DFT results

1. PbHg4S3Se2 in C2/m: DFT (r2SCAN) average of the 6 shortest interatomic distances from the Hg site 2.828 Å
2. BaCa4O5 in C2/m, on the lattice of BaSr4O5: hybrid DFT (HSE06) calculated VBM–CBM gap 4.58 eV
3. FeNO$_{2}$F$_{6}$ in Cmmm, at p = 6 GPa: r2SCAN+D3(BJ) cell volume per atom 10.2 Å3/atom
4. K$_{2}$InBiCl$_{6}$ in R3, strained +3.38% in shear between [11$\bar{2}$0] and [0001]: DD-r2SCANH calculated smallest valence-to-conduction band gap at the same k-point 4.141 eV